DFT results

| compound | space group | system | theory | result |
|---|---|---|---|---|
| FeSi-type ruthenium monosilicide | P213 | uniaxial strain ∥ [001]: +3% | CHGNet 0.3.0 (machine-learned potential) | energy relative to the unstrained structure -8.479 meV atom⁻¹; σ_uniaxial (tensile > 0) 0.112 GPa |
| W2N | P63/mmc | +1.6% biaxial strain in the (0001) plane | PET-OMAD-S (machine-learned potential) | energy relative to the unstrained structure 11.08 meV atom⁻¹; average in-plane stress (σxx + σyy)/2 (tensile > 0) 9.503 GPa |
| In2Al2PAs3 | P-4m2 | -1% biaxial strain in the (110) plane | r2SCAN+D4 | energy relative to the unstrained structure 1.609 meV atom⁻¹; average in-plane stress (σxx + σyy)/2 (tensile > 0) -1.058 GPa |
| Pt3Co | Pm-3m | biaxial ε∥ = -3%, (001) plane | PET-OMat-S (machine-learned potential) | energy relative to the unstrained structure 24.33 meV atom⁻¹; average in-plane stress (σxx + σyy)/2 (tensile > 0) -9.562 GPa |